Calculated properties

Within DFT (LDA), Al-site Pd in cubic aluminium nitride (AlN) [Fm-3m] (1 of 27 replaced) (remark: doubtful: it includes the strain energy of another functional's geometry) is found to have a substitution energy of 6.30 eV. Within DFT-HSE06, monoclinic Ge11Si [Pm] is found to have a calculated largest energy gap near the Fermi level of 0.772 eV and a calculated energy separation between the highest filled and lowest empty states of 0.772 eV. monoclinic niobium tungsten carbide Nb4W2C5 [C2] was studied in MVS, where its N(E) within ~0.4 eV of E_F equals 0.373 states/eV per atom. Ba-site Cs in cubic barium tungsten indium oxide Ba2WInO6 [Fm-3m] (1 of 8 replaced) was studied in PET-MAD-S 1.6 (machine-learned potential), where its substitution energy equals 1.28 eV. P-site Sn in monoclinic cesium sodium copper phosphide CsNaCuP [P21/m] (1 of 8 replaced) was studied in DFT-PBEsol, where its total spin magnetic moment of the cell equals 0.976 μ_B and its largest local spin magnetic moment μ_spin equals 0.108 μ_B. Within DFT (LDA), Ta-site Bi (next to 6 S) in triclinic TaWS3Se [P1] (1 of 4 replaced) is found to have a N(E) within ~0.4 eV of E_F of 0.393 states/eV per atom. Within DFT-r2SCAN, the (110) facet of tetragonal MgRuGa intermetallic [I4mm] (slab thickness = 13.5 Å) is found to have a surface formation energy of 1.54 J m-2. Within OFR2, Mo substituting for Nb (site 2 of 2) in NbIr [Pmma] (1 in 12) (remark: doubtful: it includes the strain energy of another functional's geometry) is found to have a substitution energy of 0.41 eV. Within HISS, a 2D sheet of monoclinic Nb2Sn3S6Se4 [Cm] (1L) is found to have a VBM depth below vacuum of 5.94 eV. Within r2SCAN+SOC, orthorhombic YbAgIn2 intermetallic [Cmcm] is found to have an E_form of -0.43 eV/atom. Po-site Bi in cubic Cs2PoI6 [Fm-3m] (1 of 4 replaced) was studied in DD-r2SCANH, where its calculated largest energy gap near the Fermi level equals 1.907 eV, its total spin magnetic moment of the cell equals 1 μ_B and its largest local spin magnetic moment μ_spin equals 0.102 μ_B. In-site Y in orthorhombic lanthanum indium oxide [Pnma] (1 of 8 replaced) was studied in DFT-HSE06, where its calculated largest energy gap near the Fermi level equals 4.642 eV and its calculated energy separation between the highest filled and lowest empty states equals 4.642 eV. Cl substituting for C (site 1 of 2) in Ti8C4N3O [R-3m] (1 in 8) was studied in DFT-HSE06, where its N(E) within ~0.4 eV of E_F equals 0.271 states/eV per atom. Within EAM (force field), monoclinic PtCoNiCu3 intermetallic [Cm] is found to have a speed of sound (shear waves, polycrystal) of 2.196 km/s and a Debye temperature (elastic) of 324.2 K. Neutral H in an interstitial position in monoclinic YLuGe2O7 [C2] (pure-element reservoirs, 33-atom supercell) was studied in MACE-MPA-0 (machine-learned potential), where its formation energy equals 0.04 eV. Within DFT-r2SCAN, orthorhombic calcium silver nitride Ca2AgN [Cmcm] is found to have an a-axis lattice constant of 3.566 Å, a lattice parameter b of 18.41 Å, a unit-cell edge length c of 4.914 Å, a ρ of 4.159 g/cm³, a nearest-neighbor distance averaged over all atoms of 2.503 Å and a minimum distance between any two atoms of 2.387 Å. Within DFT-HSE06, neutral Si on the Sn site in trigonal Si2GeSn [P-3m1] (calculated in a cell of 32 atoms) is found to have a calculated largest energy gap near the Fermi level of 0.567 eV and a calculated energy separation between the highest filled and lowest empty states of 0.567 eV. Nb-site Ag in trigonal niobium(II) sulfide (NbS) [P3m1] (1 of 18 replaced) was studied in PET-OMAD-S (machine-learned potential), where its substitution energy equals 2.02 eV. Within DFT-PBEsol, Ti-site Ta in A15 Ti3Ir [Pm-3n] (1 of 24 replaced) is found to have a substitution energy of 0.08 eV. A neutral Al-site vacancy (site 1 of 3) in tetragonal Y2RhAl8 intermetallic [P4/mmm] (calculated in a cell of 33 atoms) was studied in DFT-HSE06, where its N(E) within ~0.4 eV of E_F equals 0.255 states/eV per atom. Within r2SCAN+SOC, a neutral Mo-site vacancy (next to 1 Mo and 7 Ta) in orthorhombic Ta13Mo3 intermetallic [Amm2] (calculated in a cell of 32 atoms) is found to have a N(E) within ~0.4 eV of E_F of 1.109 states/eV per atom. Hg substituting for Al (4-fold site) in RuPtAl4 [R-3m] (1 in 16) was studied in mBEEF, where its substitution energy equals 1.77 eV. Within DFT-r2SCAN, a (11-20)-oriented trigonal cesium scandium cadmium bromide CsScCdBr6 surface [P312] (slab thickness = 7.0 Å) (remark: doubtful: it includes the strain energy of another functional's geometry) is found to have a surface formation energy of 0.13 J m-2. The (110) facet of cubic RuFeRhGa intermetallic [F-43m] (slab thickness = 8.4 Å) was studied in WC, where its magnetic moment equals 0.95 Bohr magnetons per atom.